1. Gd2Ti0.5Ru1.5O7 (Fd-3m), random alloy: r²SCAN site-averaged size of the atomic-sphere spin moment on gadolinium 6.83 μB, site-averaged size of the atomic-sphere spin moment on ruthenium 1.17 μB
2. CrNbB3 (Cmcm, #63), randomly mixed alloy: r²SCAN site-averaged size of the atomic-sphere spin moment on chromium 1.81 μB
3. Mn0.5Sc0.5Ni (Pm-3m), random alloy: r²SCAN site-averaged size of the atomic-sphere spin moment on manganese 3.80 μB, site-averaged size of the atomic-sphere spin moment on scandium 0.08 μB, site-averaged size of the atomic-sphere spin moment on nickel 0.59 μB
4. La0.25Gd1.75O3 (P-3m1, #164), randomly mixed alloy: r²SCAN site-averaged size of the atomic-sphere spin moment on gadolinium 6.84 μB
5. Fe0.25Mn0.75Al6 (Cmcm, #63), randomly mixed alloy: r²SCAN site-averaged size of the atomic-sphere spin moment on iron 0.62 μB, site-averaged size of the atomic-sphere spin moment on manganese 1.36 μB
6. Ni0.875Mg0.125O (Fm-3m, #225), randomly mixed alloy: r2SCAN+U site-averaged size of the atomic-sphere spin moment on nickel 1.66 μB
7. V0.25In1.75O3 (R-3c, #167), randomly mixed alloy: r2SCAN+U site-averaged size of the atomic-sphere spin moment on vanadium 1.54 μB
8. V0.5In1.5O3 (R-3c, #167), randomly mixed alloy: r2SCAN+U site-averaged size of the atomic-sphere spin moment on vanadium 1.52 μB
9. Sr3V1.5Mn0.5O7 (I4/mmm, #139), randomly mixed alloy: r2SCAN+U site-averaged size of the atomic-sphere spin moment on vanadium 0.56 μB, site-averaged size of the atomic-sphere spin moment on manganese 3.02 μB
10. Ba2YRu0.75Ir0.25O6 (Fm-3m), random alloy: r²SCAN site-averaged size of the atomic-sphere spin moment on iridium 0.82 μB, site-averaged size of the atomic-sphere spin moment on ruthenium 1.55 μB, site-averaged size of the atomic-sphere spin moment on oxygen 0.10 μB
11. Sr2V0.5Fe0.5O4 (I4/mmm, #139), randomly mixed alloy: r2SCAN+U site-averaged size of the atomic-sphere spin moment on iron 3.85 μB
12. Ta2V0.75Mg0.25O6 (P42/mnm, #136), randomly mixed alloy: r2SCAN+U site-averaged size of the atomic-sphere spin moment on vanadium 2.14 μB
13. Cu2Zn0.25Mn0.75SiSe4 (Pmn21, #31), randomly mixed alloy: r²SCAN site-averaged size of the atomic-sphere spin moment on manganese 4.26 μB
14. Ti0.25Hf0.75CuSn (P63mc), random alloy: r²SCAN site-averaged size of the atomic-sphere spin moment on titanium 0.21 μB
15. NbNi0.75Cr0.25P (Pnma, #62), randomly mixed alloy: r²SCAN site-averaged size of the atomic-sphere spin moment on chromium 1.05 μB
16. ScRu1.5Mn0.5 (P63/mmc, #194), randomly mixed alloy: r²SCAN site-averaged size of the atomic-sphere spin moment on scandium 0.07 μB, site-averaged size of the atomic-sphere spin moment on ruthenium 0.13 μB, site-averaged size of the atomic-sphere spin moment on manganese 3.27 μB
17. Ni3Si0.75Fe0.25 (Pm-3m), random alloy: r²SCAN site-averaged size of the atomic-sphere spin moment on nickel 0.33 μB, site-averaged size of the atomic-sphere spin moment on iron 3.25 μB
18. Cr0.5Nb1.5GaC (P63/mmc, #194), randomly mixed alloy: r²SCAN site-averaged size of the atomic-sphere spin moment on chromium 1.97 μB
19. Sn0.952Nb0.048Se2 (P-3m1), random alloy: r2SCAN+rVV10 site-averaged size of the atomic-sphere spin moment on niobium 0.42 μB
20. BaMo0.75Sn0.25O3 (P4/mmm, #123), randomly mixed alloy: r2SCAN+U site-averaged size of the atomic-sphere spin moment on molybdenum 1.06 μB
21. Cu2Cd0.25Mn0.75SnS4 (I-42m, #121), randomly mixed alloy: r²SCAN site-averaged size of the atomic-sphere spin moment on manganese 4.16 μB
22. Ni0.75Mn0.25MoO4 (P2/c, #13), randomly mixed alloy: r2SCAN+U site-averaged size of the atomic-sphere spin moment on nickel 1.69 μB, site-averaged size of the atomic-sphere spin moment on manganese 4.04 μB
23. Cu2Zn0.75Fe0.25GeSe4 (I-42m, #121), randomly mixed alloy: r²SCAN site-averaged size of the atomic-sphere spin moment on iron 3.27 μB
24. V0.5Mn0.5B (Cmcm, #63), randomly mixed alloy: r²SCAN site-averaged size of the atomic-sphere spin moment on vanadium 0.11 μB, site-averaged size of the atomic-sphere spin moment on manganese 2.22 μB